Calculations on the (110) surface of rock-salt ZrN (Fm-3m) (8.1 Å film) with GGA-PBEsol (remark: doubtful: it includes the strain energy of another functional's geometry) yield a surface energy of 2.90 J/m².
With GGA-PBE, we obtain for a (010) slab of CdHgZnTe3 (Cm, #8) (t_film = 9.2 Å) a surface energy of 0.16 J/m².
With CHGNet 0.3.0 (machine-learned potential), we obtain for a (0001) slab of Mn3Sn (P6_3/mmc, #194) (t_film = 8.6 Å) a surface energy of 1.13 J/m².
With GGA-PBE, we obtain for a (10-10) slab of Ta2NbC3 (P-3m1, #164) (t_film = 8.2 Å) a surface energy of 3.23 J/m².
With LDA (VWN), we obtain for a (111) slab of fluorite-type CoSi2 (t_film = 12.4 Å) (remark: doubtful: it includes the strain energy of another functional's geometry) a surface energy of 1.75 J/m².
With GGA-PBEsol, we obtain for a (100) slab of TaNbCN (Imm2, #44) (t_film = 6.0 Å) (remark: doubtful: it includes the strain energy of another functional's geometry) a surface energy of 3.11 J/m².
With LDA, we obtain for the (0001) surface of β-Si3N4 (P63/m) (4.4 Å film) (remark: doubtful: it includes the strain energy of another functional's geometry) a surface energy of 3.30 J/m². Experiment gives Si3N4 (phase not stated) a mean surface energy of 1.8 J/m² (clean powder).
With GGA-PBE, we obtain for the (10-10) surface of wurtzite ZnS (P63mc) (13.3 Å film) a surface energy of 0.38 J/m².
Calculations on the (010) surface of Ta2WCN2 (Amm2) (18.4 Å film) with GGA-PBEsol (remark: doubtful: it includes the strain energy of another functional's geometry) yield a surface energy of 3.52 J/m².
Calculations on the (010) surface of Cu2SnS3 (Cc) (17.4 Å film) with PBE+D3(BJ) (remark: doubtful: it includes the strain energy of another functional's geometry) yield a surface energy of 0.66 J/m².
Calculations on the (11-20) surface of In3Ga2As5 (Cm) (6.3 Å film) with MACE-MPA-0 (machine-learned potential) yield a surface energy of 0.48 J/m².
With PET-OMat-S (machine-learned potential), we obtain for a (010) slab of In3PSb2 (Imm2, #44) (t_film = 20.1 Å) a surface energy of 0.34 J/m².
Calculations on the (110) surface of chalcopyrite AgGaS2 (I-42d) (8.2 Å film) with PET-OMat-S (machine-learned potential) yield a surface energy of 0.33 J/m².
Calculations on a (10-10) slab of Ti4Al2CN (P-3m1, #164) (t_film = 13.0 Å) with GGA-PBEsol yield a surface energy of 2.82 J/m².
With GGA-PBE, we obtain for a (11-20) slab of Al5P3As2 (R3m, #160) (t_film = 5.9 Å) a surface energy of 0.85 J/m².
With GGA-PBEsol, we obtain for a (010) slab of PbSnS2 (Amm2, #38) (t_film = 10.2 Å) a surface energy of 0.44 J/m².
With GGA-PBE, we obtain for a (010) slab of GeSiO4 (Cc, #9) (t_film = 13.3 Å) a surface energy of 1.50 J/m².
Calculations on a (100) slab of In2Al2S5O (C2, #5) (t_film = 13.6 Å) with r²SCAN yield a surface energy of 0.53 J/m².
With GGA-PBE, we obtain for a (11-20) slab of In5NP2As2 (R3m, #160) (t_film = 6.2 Å) a surface energy of 0.47 J/m².
Calculations on a (010) slab of MoMn (Cmmm, #65) (t_film = 10.6 Å) with MACE-MPA-0 (machine-learned potential) yield a surface energy of 2.58 J/m².
With LDA, we obtain for a (001) slab of Cr3S4-type Co3Se4 (t_film = 5.3 Å) a surface energy of 1.06 J/m².
Calculations on the (010) surface of TaVO5 (P21/m) (5.6 Å film) with CHGNet 0.3.0 (machine-learned potential) yield a surface energy of 0.37 J/m².
With GGA-PBEsol, we obtain for a (11-20) slab of In2Ga2As3Sb (R3m, #160) (t_film = 8.5 Å) a surface energy of 0.53 J/m².
Calculations on the (100) surface of CeRu2Si2 (I4/mmm) (4.2 Å film) with GGA-PBEsol yield a surface energy of 2.19 J/m².